Simulation summary

compound, space group, theory, absolute local spin moment on Pu including SOC [Bohr magnetons], net spin magnetisation including spin-orbit coupling [μB per formula unit]
rhombohedral ScPuSe2, "R-3m, #166", r2SCAN meta-GGA, 4.95, 5.44